r2SCAN predicts that a boron dopant on an arsenic site in zinc blende gallium monoarsenide [F-43m] (charge 0, C3v symmetry, atom: the defect's B, with 3 Ga as neighbours) has an Einstein frequency along the stiffest axis (all other atoms fixed) of 589 cm^-1, a single-atom vibrational frequency along the axis of intermediate stiffness with all other atoms frozen of 588 cm^-1 and a ν̃_E (softest axis, all other atoms fixed) of 313 cm^-1. PBEsol at r²SCAN's lattice gives C on O's site in α-quartz SiO2 [P3221] (charge -2, C1 symmetry) an interatomic distance d_C–Si from the defect C, averaged over 3 adjacent Si atoms of 1.766 angstrom.